DFT results

crystal; symmetry; theory; r2SCAN gap with the coupling [eV]
monoclinic sodium magnesium hafnium oxide Na₂MgHfO₄; P2/m; r2SCAN+SOC; 4.58
triclinic C₁₃H₁₇ClN₂O; P1̄; r2SCAN+SOC; 4.01
K2SnP2O7; P21/c; r2SCAN+SOC; 4.58
tetragonal barium tin oxide Ba₃SnO₅; I4/mcm; r2SCAN+SOC; 1.94